* InAl2As3 (P3m1): PBE0 calculated largest gap near EF 2.473 eV, calculated HOMO-LUMO energy gap ΔEHL 2.473 eV